## InGa3Se3S (space group P3m1), point defect Cd_Ga (site 1 of 3), 16.7% Cd
LAK results
remark: doubtful
total spin moment per cell: 0.153 μB
largest atomic spin magnetic moment: 0.089 μB

## H4PF (space group P63mc), neutral H vacancy (next to 1 F), 36-atom cell
GGA-PBE results
total spin moment per cell: 1 μB
largest atomic spin magnetic moment: 0.350 μB

## Zr2S3Se (space group P3m1), point defect V_Se×, 24-atom cell
rSCAN results
remark: doubtful: the moment doesn't fit the electron count, so bands are partly filled on this k-mesh
total spin moment per cell: 1.766 μB
largest atomic spin magnetic moment: 0.264 μB

## GaN (space group Cmc21), point defect Mg_Ga, under -1.2% of biaxial strain in the (11-20) plane, 1 in 16
LDA results
remark: doubtful
total spin moment per cell: 0.245 μB
largest atomic spin magnetic moment: 0.027 μB

## perovskite KMgF3, point defect V_K×, 40-atom cell
PBE+D3(BJ) results
remark: doubtful
total spin moment per cell: 0.000 μB
largest atomic spin magnetic moment: 0.000 μB

## sinoite (Si2N2O), point defect V_N×, 30-atom cell
LDA results
total spin moment per cell: 1 μB
largest atomic spin magnetic moment: 0.171 μB

## Al2GeSiO7 (space group Cm), point defect F_O (site 5 of 5), 14.3% F
r²SCAN results
total spin moment per cell: 1 μB

## ZrSn3S8 (space group R-3m), point defect Sb_S (next to 2 Sn and 1 Zr), 3.12% Sb
SCAN results
remark: doubtful
total spin moment per cell: 1 μB